Si diffusion along the (20-21)[1-210] symmetric tilt grain boundary in hcp Ru
functional: r2SCAN
remark: this method missed its lab check
migration barrier of the pair of substitutional Si and a vacancy on Ru sites (along [1-210]): 1.21 eV
migration barrier of the pair of substitutional Si and a vacancy on Ru sites (along [10-1-4]): 2.42 eV